{"formula": "Be", "sg": "P6_3/mmc", "case": "+1.6% biaxial strain in the (0001) plane", "experimental value": "unstrained Be (P63/mmc): band gap = 0 eV (a metal, no gap)", "xc": "r²SCAN+rVV10", "calculated band gap [eV]": 0.00}